interstitial B at the (110) twin boundary in NiSi with the MnP structure, most energetically favourable site, 1 impurity atom per 0.68 nm² by r2SCAN -> Bader charge of the B solute -1.62 e, Voronoi cell volume of the B solute 9.9 Å^3
tetragonal Hf₀.₅Zr₀.₅O₂:La,Mo (P42/nmc, 12.5% La and 6.25% Mo relative to all cations), σ = 0, single SQS configuration, Hf₁₃Zr₁₃La₄Mo₂O₆₄ by HSE06 (remark: not checked against measurements; the tetragonal cell is distorted, and is tetragonal only on average) -> average high-frequency dielectric constant ε_∞ 4.55
the gas-phase protolysis VOCl3 + HI → VOCl2I + HCl by transition-state theory with Eckart tunneling on CCSD(T)//ωB97X-D3(BJ) (remark: the same calculation in ωB97M-V missed its lab check on rates; its basis overbinds saddles with such heavy atoms, so the barrier is probably too low) -> log10 of the high-pressure-limit rate constant (cm³ molecule⁻¹ s⁻¹) at 100 °C -22.6, log10 of the high-pressure-limit rate constant (cm³ molecule⁻¹ s⁻¹) at 200 °C -20.5, log10 of the high-pressure-limit rate constant (cm³ molecule⁻¹ s⁻¹) at 300 °C -19.2, log10 of the high-pressure-limit rate constant (cm³ molecule⁻¹ s⁻¹) at 400 °C -18.2
a free-standing (110) film of 10 cation layers cut from rock salt (Fm-3m) GaN, 2×2 cell, with 3 H2O taken up on each face per 50 Å² cell by LDA on r2SCAN+rVV10 geometries (remark: the same calculation in r2SCAN+rVV10 missed its lab check; the film's outer layers changed phase; the bare film is only metastable) -> average adsorption energy E_ads per H₂O molecule, referenced to the clean slab (negative if favourable) -3.885 eV
an O vacancy with 2 N in place of 2 O beside it near the interface of amorphous Al2O3 on amorphous SiO2, 1.2 Å into the amorphous Al2O3 from interface 1 by r2SCAN (remark: one site in one model; a metastable level in HSE06; includes a wider rearrangement of the stack; an unsure charge correction; the same calculation in HSE06 missed its lab check) -> (-3/-4) charge transition level above the VBM of amorphous Al₂O₃ 1.87 eV
(0001)-oriented hexagonal La₂O₃ with a hydroxylated surface carrying 10.0 OH sites per nm², Ta atom (in C12H29N3Ta; bonded to 3 N, and to 2 O of the surface) of the adsorbed product of the step O-H* + Ta(NtBu)(NEt2)3 → O-Ta(NtBu)(NEt2)2* + HNEt2, 0.83 nm⁻² coverage by HSE06 ΔSCF on r2SCAN+rVV10 geometries (remark: not checked against measurements; one of several forms of this termination; the surface is metastable, as it has a lower form; the product may have lower forms; a little less sure, as it converged slowly; less sure for a transition metal in a compound) -> core-level Ta 4f7/2 binding-energy shift (relative to Ta bonded to 4 N in gaseous Ta(NtBu)(NEt2)3) -1.06 eV
Al(CH₃)F₂* → Al(CH₃)F* + F* on the Al-terminated Ni₂Al₃(101̄1) surface by r2SCAN+rVV10//rev-vdW-DF2 (remark: this method puts whole depositions too far uphill) -> reaction energy E_rxn, non-interacting separate adsorbates 0.40 eV
a shorted capacitor of wurtzite Zn0.67Mg0.33O (0001) between Re(0001) electrodes, 8 cation planes thick, ordered alloy with zigzag chains of the rarer cation, hcp Re strained to fit the film, single domain, at the interface that the polarization points toward by r2SCAN+rVV10 (remark: not checked against measurements; an interface reacted) -> interfacial Zn–Re contact density (Zn in the film, Re in the electrode) 22.0 per nm², minimum distance between Zn in the film and Re in the electrode 2.85 Å, average Zn–Re contact length (Zn in the film, Re in the electrode) 2.87 Å, interfacial Mg–Re contact density (Mg in the film, Re in the electrode) 3.7 per nm², minimum distance between Mg in the film and Re in the electrode 2.90 Å, average Mg–Re contact length (Mg in the film, Re in the electrode) 2.90 Å
hydroxylated α-Al₂O₃(11̄02) with 4.1 μ1-OH and 4.1 bridging OH per nm², ordered monolayer of the aminosilane C12H29NSi (O-H* + R-SiMe2(NMe2) → O-SiMe2R* + HNMe2, R = octyl), coverage 2.05 molecules nm⁻², 1 per surface cell by rev-vdW-DF2 -> total number of gauche linkages in the tails 0 per cell, ⟨N_bonds⟩ (molecule–surface) 1 per molecule, adsorbate–substrate bond distance r(Si–O) 1.66 Å
clean Au(111) single-crystal surface, ordered monolayer of the sulfonic acid C10H5F17O3S (R-SO3H → RSO3* + ½ H2, R = 1H,1H,2H,2H-perfluorodecyl) by rev-vdW-DF2 (remark: this kind of calculation missed its lab check; without the herringbone reconstruction) -> energetically most favorable coverage on a per-molecule basis (out of 2.29, 2.75 and 3.43) 3.43 molecules/nm²
Zn₂SnO₄ (P₄₁₂₂), with 12.5% of Zn replaced by Ce (3.1 × 10^21 cm^-3), ordered array of neutral impurities, 4 nearest-neighbor O, pure host's r2SCAN lattice, spin-orbit coupling neglected by TASK on r2SCAN geometries (remark: not checked against measurements; one dopant per cell can't show mixed charge states) -> free-electron count per dopant 1
titanium (space group P6₃/mmc), suspended 0.47 nm diameter [21̄1̄0]-oriented nanowire, 3 atoms per period by r2SCAN (remark: magnetic here, unlike the bulk, perhaps spuriously; another spin state competes) -> max. site magnetic moment 0.98 Bohr magnetons, algebraically smallest magnetic moment on any atom (largest moment defined as positive) 0.95 Bohr magnetons, net magnetic moment per 3-atom cell (sum of atomic moments) 2.89 Bohr magnetons
α-quartz SiO₂(0001) at an F density of 9.7 per nm², etch step (*O)2SiF2 + F(g) → (*O)SiF3 + *O• (F• breaking the Si-O back bond, from the Si side), lateral cell area of 1.44 nm² by transition-state theory on HSE06-D3(BJ)//r2SCAN+rVV10 with a CCSD(T) cluster correction (remark: this method missed its lab check on barriers; semilocal DFT tends to lower or remove radicals' barriers) -> log10 of the rate of passing over the activation barrier in s⁻¹ per available site, gas reactant at 1 Torr, 25 °C -16.9, log10 of the rate of passing over the activation barrier in s⁻¹ per available site, gas reactant at 1 Torr, 250 °C -8.0, log10 of the rate of passing over the activation barrier in s⁻¹ per available site, gas reactant at 1 Torr, 600 °C -3.3
gas-phase oxidative addition Ru(Me-amd)2(CO) + SiH2Cl2 → Ru(Me-amd)2(SiH2Cl)Cl(CO), Me-amd: N,N'-dimethylacetamidinate by PBE0-D3(BJ)//ωB97X-D3(BJ) (remark: the same calculation in ωB97M-V missed its lab check on transition metals' reaction enthalpies; a species has a lower, rearranged form; the bond is only partly broken in the product) -> molar reaction enthalpy Δ_rH at T = 298 K -48.3 kJ mol⁻¹
F on O's site in amorphous In-Ga-Zn oxide (In:Ga:Zn = 1:1:4), at an O site originally bonded to Zn at 1.99 Å, Zn at 2.03 Å, Zn at 2.04 Å, Zn at 2.09 Å by HISS (remark: a learned potential made the glass; not checked against measurements; one site in one model) -> Fermi level, counted upwards from the conduction band minimum, at which the ion takes two electrons and parts into a neutral O vacancy and a distant ion (charge +1) 0.59 eV
isolated Re adatom on Cu(110) by r2SCAN+rVV10 (remark: this method missed its lab check on metal adatoms; the adatom is metastable, as it's lower once it enters or rearranges the surface; functionals disagree on its spin) -> E_ad, free-atom reference (negative for exothermic adsorption) -4.025 eV